Calculated properties

formula, symmetry, system, functional, result
ScV3Ru4, P4/mmm, -, PET-OMat-S (machine-learned potential), average volume per atom 14.2 Å3/atom
Ba6Pt2Au, P-31m, "neutral V_{Pt}, 27-atom supercell", r2SCAN+D3(BJ), "near-Fermi-level density of states (DOS, window half-width ≈ 0.4 eV) 0.744 states/eV per atom"